{"formula": "surface-fluorinated (111)-oriented bixbyite Y₂O₃ (fluorine areal density 9.3 nm⁻²)", "case": "surface Y atom (bonded to 3 O and 4 F; 1.2 Å below the surface's top heavy atom; one of 5 alike)", "xc": "r2SCAN+rVV10", "remark": "one of several forms of this termination", "distance from Y to its nearest bonded O neighbour [Å]": 2.16, "longest Y–O bond [Å]": 2.27, "distance from Y to its nearest bonded F neighbour [Å]": 2.32, "longest Y–F bond [Å]": 2.45}